The (11-20) surface plane of LaZnSi (space group No. 187) (10.4 Å film) was studied in HSE06, where its theoretical band gap equals 0.0 eV. A thin film exposing the (10-10) face of Mg5Cu (about 9 Å thick ({11-20} on the underlying hexagonal axes), with In for the outermost Mg) was studied in PBEsol+D3(BJ), where its DOS within ~0.2 eV of E_F equals 0.431 states/eV per atom. Mn substituting for Sc in ScAl2Si2 (space group P-3m1) (7.14% Mn) was studied in BEEF-vdW (remark: doubtful: the k-mesh, or the interpolation on it, may be too coarse), where its DOS within ~0.4 eV of E_F equals 0.357 states/eV per atom. Sc4GaC2Bi (space group No. 187) was studied in PET-OMat-S (machine-learned potential), where its B_0 equals 87 GPa. A thin film exposing the (100) face of Pt2Ag5 (about 9 Å thick ({310} on the underlying cubic axes), with Au for the outermost Ag) was studied in r2SCAN (remark: doubtful), where its DOS within ~0.2 eV of E_F equals 0.297 states/eV per atom. Neutral Co_Zr in Zr2IrCo (space group No. 166) (32-atom cell, from the pure elements) was studied in PBEsol, where its formation enthalpy equals 1.8 eV. Within MS-PBEl, the (100) surface plane of InAl2Sb3 (space group No. 5) (13.3 Å film) (remark: doubtful: it includes the strain energy of another functional's geometry) is found to have a surface energy of 0.5 J/m2. The (110) surface plane of AuAgIn (space group No. 107) (15.2 Å film) was studied in r2SCAN (remark: doubtful), where its vacuum work function equals 4.5 eV.